Computed values

- formation of cyclo[C(CHCH2)CH(O)CHCHCHCH]* and H* from cyclo[C(CH2CH2)CH(O)CHCHCHCH]* on the Ru(10-15) facet: r2SCAN+rVV10//rev-vdW-DF2 (remark: not checked against measurements) reaction energy with each species adsorbed separately -0.66 eV
- borophosphosilicate glass with a 3:2:14 molar ratio of boron to phosphorus to silicon (model composition Si28B6P4O75), reaction Si-O + H2 → Si-H + H-O of one molecule with one Si-O bond, scission of a representative 1.62 Å bond, with 4 O around the attacked silicon and 2 Si subtending 136° at the leaving oxygen: r2SCAN on r2SCAN+rVV10 geometries (remark: the same calculation in r2SCAN+rVV10 missed its lab check on reaction energies; the glass is a bond-switching model) net reaction energy E_rxn (reference: molecule in vacuum and empty glass matrix, negative values favorable) 1.37 eV
- monoclinic ZrO2(-111), hydroxylated (4.5 bridging OH per nm²), reaction O-H* + RuCp2 → O-Ru(C5H5)* + CpH (RuCp2 = bis(cyclopentadienyl)ruthenium), 1.33 nm² supercell: ωB97M-V//r2SCAN+rVV10 (remark: not checked against measurements) ΔE_rxn (separated reactants → adsorbed products) 0.64 eV, overall energy change of reaction from isolated reactants to isolated products 2.23 eV, ΔE_rxn (separated reactants → separated products, surface annealed) 0.94 eV, energy cost of desorbing the volatile by-product 1.59 eV
- dissociation of adsorbed O2 into 2 adsorbed O atoms on Rh(111): RPBE//rev-vdW-DF2 (remark: not checked against measurements) reaction energy with each species adsorbed separately -2.58 eV
- reaction Al(CH3)(Cp)* → Al(Cp)* + CH3* on Al/Ir-terminated IrAl(110): RPBE//rev-vdW-DF2 (remark: this method puts whole depositions too far uphill) reaction energy with each species adsorbed separately -0.06 eV
- reaction SiN(C(CH3)(NCH3))(CH3)* → Me-amd* + Si* on Si-terminated NiSi2(111), Me-amd: N,N'-dimethylacetamidinate: RPBE//rev-vdW-DF2 (remark: not checked against measurements) reaction energy with each species adsorbed separately -0.29 eV
- the reaction TiNF2* → TiF2* + N* on N/Ti-terminated TiN(100): rev-vdW-DF2 (remark: this method puts whole depositions too far uphill) reaction energy with each species adsorbed separately 2.51 eV
- decomposition of adsorbed Co(CH2CHCH2)(CO) to adsorbed Co(CH2CHCH2) and adsorbed CO on the Co(0001) surface: r2SCAN+rVV10//rev-vdW-DF2 (remark: this method puts whole depositions too far uphill) reaction energy with each species adsorbed separately 0.24 eV
- otherwise clean Si(001)-2×1, with its top layer of Ge, reaction C(CH3)3* → H* + CH2C(CH3)2(g) (β-hydride elimination; the group's β H atom goes to a surface Ge atom that is two bonds from its site) at the two atoms of one dimer (Ge-C(CH3)3 and Ge-H), 2.36 nm² cell: RPBE//r2SCAN+rVV10 (remark: not checked against measurements; a state with two lone dangling bonds may have a lower, spin-polarized form; its electronic state is in doubt) energy of reaction to the separated products 1.11 eV, energy needed to release the adsorbed product into the gas phase 0.21 eV
- reaction Ti(N(CH3)2)Cl2* → Ti(N(CH3)2)Cl* + Cl* on Si-terminated C54-TiSi2(111): optB88-vdW//rev-vdW-DF2 (remark: this method puts whole depositions too far uphill) reaction energy with each species adsorbed separately 0.36 eV
- Al2SiO5 (amorphous), reaction Si-O + HF → Si-F + H-O of one molecule with one Si-O bond, scission of a representative 1.63 Å bond, with 4 O around the attacked silicon and 2 Si subtending 170° at the leaving oxygen: rev-vdW-DF2 on r2SCAN+rVV10 geometries (remark: the same calculation in r2SCAN+rVV10 missed its lab check on reaction energies; a learned potential made the glass; other bonds change too; the search is unsure in glasses with a metal) net reaction energy E_rxn (reference: molecule in vacuum and empty glass matrix, negative values favorable) 0.02 eV
- surface dissociation step CH3O* + * → CH3* + O* on Al/Rh-terminated RhAl(110): rev-vdW-DF2 (remark: not checked against measurements) reaction energy with each species adsorbed separately -0.29 eV
- 4H-SiC(0001) with bilayer-height steps and H termination away from the reaction site, reaction C2H5* → H* + C2H4(g) (β-hydride elimination; the group's β H atom goes to the C atom that bore the alkyl) at two neighbouring atoms of a step's edge (C-C2H5 and C-H), 2.62 nm² surface cell: RPBE//r2SCAN+rVV10 (remark: not checked against measurements) energy of reaction to the separated products -0.20 eV, ΔEr to the adsorbed product state, prior to desorption -0.11 eV, energy needed to release the adsorbed product into the gas phase -0.09 eV
- elementary step *RhCl(CO)2 + *SiH3 → *Rh(CO)2 + *SiH3Cl on the Si-terminated RhSi(011) surface (MnP structure, b < a < c): RPBE//rev-vdW-DF2 (remark: this method puts whole depositions too far uphill) reaction energy with each species adsorbed separately 0.14 eV
- dissociation of adsorbed AlH3Cl into adsorbed AlH2Cl and an adsorbed H atom on Al-terminated γ-TiAl(110): r2SCAN+rVV10//rev-vdW-DF2 (remark: this method puts whole depositions too far uphill; a bond is so stretched that an adsorbate may be little more than its pieces; the slab's lower magnetic state isn't used) reaction energy with each species adsorbed separately -0.31 eV
- reaction SiClI3* → SiI3* + Cl* on Si-terminated ZrSi2(021) (axes c < a < b): RPBE//rev-vdW-DF2 (remark: not checked against measurements) reaction energy with each species adsorbed separately -1.50 eV